DFT results

According to r²SCAN, LiBaAs (P-6m2) (+2.4% biaxial strain in the (0001) plane, other dimensions held) has an E(ε) − E(0) of 8.220 meV atom⁻¹ and a half-trace of the in-plane stress tensor (compression negative) of 2.100 GPa.

At the GGA-PBEsol level, K<sub>3</sub>TaO<sub>8</sub> (I-42m) (+0.75% biaxial strain in the (001) plane) shows an E(ε) − E(0) of 0.527 meV atom⁻¹ and a half-trace of the in-plane stress tensor (compression negative) of 0.707 GPa.

At the GGA-PBE level, BST50 (P4/mmm) (-0.75% uniaxial strain along [001]) shows an E(ε) − E(0) of 0.618 meV atom⁻¹ and an axial stress under uniaxial loading (tensile positive) of -1.911 GPa.

At the PET-OMat-S (machine-learned potential) level, elpasolite Rb<sub>2</sub>KVF<sub>6</sub> (-3.6% uniaxial strain along [111], other dimensions held) shows an E(ε) − E(0) of 3.936 meV atom⁻¹ and an axial stress under uniaxial loading (tensile positive) of -1.954 GPa.